We ran PET-MAD-S 1.6 (machine-learned potential) on YSc₂InN₄ (P2/m) (remark: without LO-TO splitting) and found that its top zone-centre optical mode is 620 cm^-1.